DFT results

r²SCAN shifted to the HSE06 gap run on SrCa2SbO6 (P1) finished: n (λ = 589 nm, E at 13° to c) = 2.22, RI at 589 nm (almost normal to the bc plane) = 1.93, refractive index at 589 nm for light polarized at 12° to b = 2.40
r2SCAN run on Cu₂Pd₃Mo (P4/mmm, tetragonal) finished: ρ × λ (worst axis) = 10.9 ×10⁻¹⁶ Ω m²
r²SCAN+rVV10 shifted to the HSE06 gap run on Cs2LiGaBi2 (Ibam) finished: static index of refraction (electronic only) = 3.16, electronic dielectric constant = 9.97, refractive index at 589 nm = 4.04, birefringence in the long-wavelength limit = 0.422, birefringence at 589 nm = 0.807, direct absorption onset at α = 1 μm⁻¹ = 1.20 eV
r2SCAN run on SnZn₂PtSr (Imm2, orthorhombic) finished: unscreened free-electron (Drude) plasma energy = 5.09 eV, minimum unscreened ħω_p over polarizations = 4.33 eV, energy of the lowest-lying plasmon = 12.10 eV, −Re(ε)/Im(ε) at a wavelength of 633 nm = 0.70, opaque-surface solar absorptance α_sol = 34 %, daylight transmittance of a 10 nm film = 28 %
r²SCAN+rVV10 run on ScLa₃Se₄ (Cmmm, orthorhombic) finished: Fermi-level density of states = 0.60 per eV per atom
r2SCAN run on PdNi₂Fe₃ (Cmmm, orthorhombic) finished: Fe–Fe nearest-neighbor distance = 2.48 angstrom, first-neighbor distance r(Fe–Ni) = 2.50 angstrom, first-neighbor distance r(Fe–Pd) = 2.58 angstrom
r²SCAN+rVV10 run on IrCaF₆ (C2/m, monoclinic) finished: conduction-band density-of-states effective mass = 30 mₑ, 300 K effective density of conduction-band states NC = 4.2e+21 cm^-3, energy separation to the next conduction band of the same spin = 2.44 eV, valence-band hole effective mass = 35 mₑ, effective hole mass in the layer plane = 26 mₑ, hole density-of-states effective mass = 21 mₑ
r2SCAN run on BaMgPtAg (R3m) finished: σ_abs/V for a small spherical nanoparticle in water at λ = 400–700 nm = 24 μm²/μm³, σ_abs/V for a small spherical nanoparticle in water at λ = 700–1350 nm = 7.3 μm²/μm³